Computed values

thermal ALD of Ru on Ru(0001) from Ru(PhEt)(chd), then O3, then H2, doses: 10 Pa for 2 s then 100 Pa for 10 s then 100 Pa for 10 s, with 5 s purges, PhEt: ethylbenzene, chd: 1,3-cyclohexadiene by a mean-field microkinetic model on optB88-vdW//rev-vdW-DF2 (worse than guessing on published processes) (remark: this model missed its lab check; the model has no sink for the precursor's carbon, so any that stays limits growth; no sign that the precursor is stable) → upper edge of the ALD window within the scanned range of 50 to 400 °C 400 °C
thermal ALD Rh on Rh(211), pulse sequence Rh(CH2CHCH2)3 → O3 → H2, doses: 10 Pa for 2 s then 100 Pa for 10 s then 100 Pa for 10 s, with 5 s purges by a mean-field microkinetic model on optB88-vdW//rev-vdW-DF2 (worse than guessing on published processes) (remark: this model missed its lab check; every site acts as a step edge in the model; the precursor already loosens a ligand as it lands; the model has no sink for the precursor's carbon, so any that stays limits growth; no sign that the precursor is stable) → upper edge of the ALD window within the scanned range of 50 to 400 °C 400 °C
(MeCp)Ir(CHD)–purge–H2O–purge sequence for thermal ALD of Ir on Ir(211), doses: 10 Pa for 2 s then 100 Pa for 10 s, with 5 s purges, chd: 1,3-cyclohexadiene by a mean-field microkinetic model on r²SCAN+rVV10//rev-vdW-DF2 (worse than guessing on published processes) (remark: this model missed its lab check; every site acts as a step edge in the model; the precursor already loosens a ligand as it lands; the model has no sink for the precursor's carbon, so any that stays limits growth; no sign that the precursor is stable) → upper edge of the ALD window within the scanned range of 50 to 400 °C 400 °C
thermal ALD Mo on Mo(110), pulse sequence Mo(CH2CHCHCH2)3 → O3 → H2, doses: 10 Pa for 2 s then 100 Pa for 10 s then 100 Pa for 10 s, with 5 s purges by a mean-field microkinetic model on optB88-vdW//rev-vdW-DF2 (worse than guessing on published processes) (remark: this model missed its lab check; depends on steps whose barriers are unknown; the precursor already loosens a ligand as it lands; the model has no sink for the precursor's carbon, so any that stays limits growth; no sign that the precursor is stable; saturation is unsure, as dense layers rebuild the surface) → upper edge of the ALD window within the scanned range of 50 to 400 °C 400 °C